Computed values

At the DFT-HSE06 level, the F_O-La_Hf complex in HfO2 (No. 29) (charge -1, spin 1/2, on the O site with 3 Hf at a mean 2.10 Å, about C1 symmetry, nucleus: Hf with 7 O at 2.06 to 2.22 Å, 3.36 Å from the atom with the most spin) (remark: hardly checked against measurements for such a metal; this charge is never the stable one; the electron may be partly the host's own; the orbital term is left out, and may be large; the isotropic part lacks core polarization) shows a principal ¹⁷⁷Hf hyperfine value (smallest in size) of 27.4 MHz, a principal ¹⁷⁷Hf hyperfine value (middle in size) of 29.3 MHz and a principal ¹⁷⁷Hf hyperfine value (largest in size) of 30.8 MHz.
According to DFT-HSE06, N on O's site next to N on O's site in HfZrO4 (Pc) (polar orthorhombic phase, Hf and Zr in alternate (001) planes, charge -1, spin 1/2, on the O site with 2 Hf and 1 Zr at a mean 2.11 Å and the O site with 2 Hf and 2 Zr at a mean 2.19 Å, about C1 symmetry, nucleus: Hf with 1 N at 2.10 Å and 6 O at 2.11 to 2.25 Å, 2.1 Å from the atom with the most spin) (remark: this charge is never the stable one; the isotropic part lacks core polarization) has a principal ¹⁷⁷Hf hyperfine value (smallest in size) of -24.5 MHz, a principal ¹⁷⁷Hf hyperfine value (middle in size) of -26.4 MHz and a principal ¹⁷⁷Hf hyperfine value (largest in size) of -27.0 MHz.